Q: What does B3LYP-D4/C-PCM with no outer waters give for [Ru(NH3)5(H2O)2]⁴⁺(aq) (capped trigonal prism (CTP), spin singlet)?
A: The shortest bond length from Ru to ammonia is 2.088 Å, the longest Ru–N_ammine distance is 2.135 Å, the shortest Ru–O(aqua) bond length is 2.076 Å and the longest Ru–O(aqua) distance is 2.141 Å.